DFT results

Calculations on CaCu2Si2 in I4/mmm with GGA-PBEsol yield an e-ph-limited resistivity at 300 K, minimised over current direction of 6.65 uOhm cm, a ratio of the largest to the smallest principal resistivity of 1.45, a phonon contribution to the electrical resistivity at 77 K (Ziman formula) of 1.05 uOhm cm, a temperature coefficient of resistivity (TCR) due to electron-phonon scattering at 300 K of 0.39 % per K, a Drude scattering time τ at 300 K of 16.6 fs and a Drude plasma frequency ωp from PBEsol of 5.92 eV.
With r2SCAN meta-GGA, we obtain for Ga8Zr2N9 in P3m1 a formation energy of -0.83 eV per atom.
Calculations on Ba2HfPoO6 in R-3 with a calculation of effective masses (r2SCAN on HSE06's structure, without spin-orbit coupling) yield a hole effective mass in the lightest direction of 0.46 m_0, an effective hole mass mh* along the direction of largest mass of 0.55 m_0, a splitting between the top two valence bands at the VBM of 1.89 eV, a smallest splitting between the lowest and next conduction bands near the conduction band minimum of 0.18 eV and a minimum VB1–VB2 splitting over states near the VBM of 1.60 eV.
Calculations on PdSiAs in P2_13 with r2SCAN meta-GGA yield an average volume per atom of 17.6 Å3/atom.